Simulation summary

Within r²SCAN, MnCr3O6 in Ibca is found to have a density of 5.07 g/cm³, an energy above competing phases of 49 meV/atom and a cohesive energy of 5.38 eV/atom.